formula	space group	system	theory	remark	N↑ − N↓ in the atom's Voronoi cell [electrons]
HfZrO₄	Pc	Hf-site W (WHf), polar orthorhombic phase, Hf and Zr in alternate (001) planes, charge -2, spin 1, about C1 symmetry, nucleus: Zr with 7 O at 2.06 to 2.33 Å and 1 W at 2.87 Å, 2.87 Å from the atom with the most spin	PBEsol on HSE06 geometries	this charge is never the stable one	-0.038
4H-SiC	-	Si-site Mg complexed with C-site N (MgSi–NC), 4H polytype, charge 0, spin 1/2, on the hexagonal site of C and the quasi-cubic site of Si, about C1 symmetry, nucleus: C with 3 Si at 1.82 to 1.83 Å and 1 Mg at 2.08 Å, 3.4 Å from the atom with the most spin	r2SCAN on HSE06 geometries	-	0.049
monoclinic HfO2	P21/c	C on O's site next to S on O's site, charge +1, spin 1/2, on the O site with 3 Hf at a mean 2.08 Å and the O site with 3 Hf at a mean 2.08 Å, about C1 symmetry, nucleus: Hf with 6 O at 2.03 to 2.27 Å, 1 C at 2.25 Å and 1 S at 3.22 Å, 2.25 Å from the atom with the most spin	DD-PBE0 on HSE06 geometries	-	0.013
rutile SnO2	P42/mnm	Zn on Sn's site next to a vacancy of O, charge +1, spin 1/2, about Cs symmetry, nucleus: Sn with 6 O at 2.02 to 2.15 Å, 2.15 Å from the atom with the most spin	r2SCAN on HSE06 geometries	-	-0.007